First-principles data

Calculations on orthorhombic AgZn2AlSe2S2 [No. 42] with DFT-LDA (remark: doubtful) yield a hole mass (harmonic mean over directions) of 0.790 m_e. Calculations on monoclinic Bi4As2SeS3 [No. 8] with r2SCAN meta-GGA yield a hole mass (harmonic mean over directions) of 0.321 m_e, a highest zone-centre vibration of the computed cell of 285.2 cm⁻¹ and an energy of mixing from Bi2AsS2 and Bi2AsSe2 in the C2/m structure of 4.167 meV/atom. Calculations on tetragonal Mg4CdTe5 [No. 119] with r2SCAN meta-GGA yield a hole mass (harmonic mean over directions) of 0.443 m_e, a shear modulus (Hill average) of 13.86 GPa, a Young's modulus (Hill average) of 37.11 GPa, an elastic constant C11 of 61.08 GPa and an elastic constant C12 of 21.93 GPa. With r2SCAN+rVV10, we obtain for rhombohedral LiTi2IO6 [No. 146] a hole mass (harmonic mean over directions) of 0.808 m_e. Calculations on triclinic Ba2AlGa3O8 [No. 1] with r2SCAN meta-GGA (remark: doubtful) yield a hole mass (harmonic mean over directions) of 4.137 m_e. With DFT (PBEsol), we obtain for AgBiF4 [P4/mmm] (remark: doubtful) a hole mass (harmonic mean over directions) of 4.673 m_e. With DFT-LDA, we obtain for orthorhombic Al2Ga3N3O3 [No. 25] (remark: doubtful) a hole mass (harmonic mean over directions) of 2.147 m_e. With DFT (PBEsol), we obtain for orthorhombic MgLa2O4 [No. 74] (remark: doubtful) a hole mass (harmonic mean over directions) of 1.431 m_e.